Calculations on MgCdZn2O4 (I-42m) with r2SCAN + SOC yield a S_undoped(900 K) of -596 μV/K.
Calculations on Zr3N4 (Fd-3m) with r2SCAN + SOC (remark: The undoped crystal's own electrons and holes change the coefficient by 10 μV/K or more up to 10¹⁸ per cm³ at 900 K, and the second set's often at heavier doping and lower temperature too. Those values hang on the gap, and on giving electrons and holes the same relaxation time. r2SCAN usually makes a gap too narrow. HSE06 gives these bands a gap of 1.59 eV) yield a S_undoped(600 K) of -279 μV/K and a S_undoped(900 K) of -206 μV/K.
Calculations on orthorhombic dicalcium silicide with r2SCAN + SOC (remark: The undoped crystal's own electrons and holes change the coefficient by 10 μV/K or more up to 10¹⁸ per cm³ at 600 K and up to 10¹⁹ at 900 K, and the second set's often at heavier doping and lower temperature too. Those values, of which some even have their sign reversed, hang on the gap, and on giving electrons and holes the same relaxation time. r2SCAN usually makes a gap too narrow. HSE06 gives these bands a gap of 0.71 eV) yield a Seebeck tensor component S_aa at room temperature without doping of 574 μV/K, a Seebeck tensor component S_aa at 600 K without doping of 286 μV/K, a Seebeck tensor component S_aa at 900 K without doping of 139 μV/K, a thermopower S (undoped, b direction, 300 K) of -896 μV/K, a thermopower S (undoped, b direction, 600 K) of -506 μV/K and a thermopower S (undoped, b direction, 900 K) of -372 μV/K.
With r2SCAN + SOC, we obtain for La₂N₂Se (C2/c) (remark: The undoped crystal's own electrons and holes change the coefficient by 10 μV/K or more up to 10¹⁹ per cm³ at 900 K, and the second set's often at heavier doping and lower temperature too. Those values hang on the gap, and on giving electrons and holes the same relaxation time. r2SCAN usually makes a gap too narrow. HSE06 gives these bands a gap of 1.28 eV) a S_undoped(600 K) of 21 μV/K and a S_undoped(900 K) of 74 μV/K.
With r2SCAN + SOC, we obtain for LaTeCl (P4/nmm) (remark: The undoped crystal's own electrons and holes change the coefficient by 10 μV/K or more up to 10¹⁹ per cm³ at 900 K, and the second set's often at heavier doping and lower temperature too. Those values hang on the gap, and on giving electrons and holes the same relaxation time. r2SCAN usually makes a gap too narrow. HSE06 gives these bands a gap of 0.89 eV) a S_undoped(600 K) of -168 μV/K and a S_undoped(900 K) of -129 μV/K.
Calculations on PtMgO₃ (R3c) with r2SCAN + SOC (remark: The undoped crystal's own electrons and holes change the coefficient by 10 μV/K or more up to 10¹⁸ per cm³ at 900 K, and the second set's often at heavier doping and lower temperature too. Those values hang on the gap, and on giving electrons and holes the same relaxation time. r2SCAN usually makes a gap too narrow. HSE06 gives these bands a gap of 2.71 eV) yield a Seebeck tensor component S_aa at 900 K without doping of -498 μV/K and a Seebeck tensor component S_cc at 900 K without doping of -252 μV/K.
Calculations on BeCu₂SiSe₄ (I4̄2m) with HSE06 + SOC yield a S_undoped(900 K) of -269 μV/K.
Calculations on AgNbS3 (Cmcm) with r2SCAN + SOC (remark: The undoped crystal's own electrons and holes change the coefficient by 10 μV/K or more up to 10¹⁹ per cm³ at 300 K, up to 10²⁰ at 600 K and up to 10²⁰ at 900 K, and the second set's often at heavier doping and lower temperature too. Those values hang on the overlap, and on giving electrons and holes the same relaxation time. r2SCAN can close a real gap. HSE06 gives these bands a gap of 0.29 eV) yield a Seebeck tensor component S_aa at room temperature without doping of -7 μV/K, a Seebeck tensor component S_aa at 600 K without doping of -8 μV/K, a Seebeck tensor component S_aa at 900 K without doping of -13 μV/K, a thermopower S (undoped, b direction, 300 K) of -25 μV/K, a thermopower S (undoped, b direction, 600 K) of -22 μV/K and a thermopower S (undoped, b direction, 900 K) of -12 μV/K.
With r2SCAN + SOC, we obtain for silicon monotelluride (SiTe) (Cm) (remark: The undoped crystal's own electrons and holes change the coefficient by 10 μV/K or more up to 10¹⁸ per cm³ at 600 K and up to 10¹⁹ at 900 K, and the second set's often at heavier doping and lower temperature too. Those values, of which some even have their sign reversed, hang on the gap, and on giving electrons and holes the same relaxation time. r2SCAN usually makes a gap too narrow. HSE06 gives these bands a gap of 0.92 eV) a 300 K undoped thermopower along the axis of third-highest σ of -368 μV/K, a 600 K undoped thermopower along the axis of third-highest σ of -241 μV/K and a 900 K undoped thermopower along the axis of third-highest σ of -285 μV/K.
Calculations on GaCd₂AgSe₄ (Pm) with r2SCAN + SOC (remark: The undoped crystal's own electrons and holes change the coefficient by 10 μV/K or more up to 10²⁰ per cm³ at 300 K, up to 10²⁰ at 600 K and up to 10²⁰ at 900 K, and the second set's often at heavier doping and lower temperature too. Those values, of which some even have their sign reversed, hang on the gap, and on giving electrons and holes the same relaxation time. r2SCAN usually makes a gap too narrow. HSE06 gives these bands a gap of 0.02 eV) yield a 300 K undoped thermopower along the axis of third-highest σ of -23 μV/K, a 600 K undoped thermopower along the axis of third-highest σ of -40 μV/K and a 900 K undoped thermopower along the axis of third-highest σ of -41 μV/K.
Calculations on kesterite-type ZnAg₂GeSe₄ with r2SCAN + SOC (remark: The undoped crystal's own electrons and holes change the coefficient by 10 μV/K or more up to 10¹⁹ per cm³ at 900 K, and the second set's often at heavier doping and lower temperature too. Those values, of which some even have their sign reversed, hang on the gap, and on giving electrons and holes the same relaxation time. r2SCAN usually makes a gap too narrow. HSE06 gives these bands a gap of 1.23 eV) yield a Seebeck tensor component S_aa at 600 K without doping of -400 μV/K, a Seebeck tensor component S_aa at 900 K without doping of -272 μV/K, a Seebeck tensor component S_cc at 600 K without doping of -395 μV/K and a Seebeck tensor component S_cc at 900 K without doping of -282 μV/K.
With r2SCAN + SOC, we obtain for Cu2Ga2TeSe3 (C2) (remark: The undoped crystal's own electrons and holes change the coefficient by 10 μV/K or more up to 10¹⁸ per cm³ at 600 K and up to 10¹⁹ at 900 K, and the second set's often at heavier doping and lower temperature too. Those values, of which some even have their sign reversed, hang on the gap, and on giving electrons and holes the same relaxation time. r2SCAN usually makes a gap too narrow. HSE06 gives these bands a gap of 1.22 eV) a 300 K undoped thermopower along the axis of third-highest σ of -682 μV/K, a 600 K undoped thermopower along the axis of third-highest σ of -329 μV/K and a 900 K undoped thermopower along the axis of third-highest σ of -212 μV/K.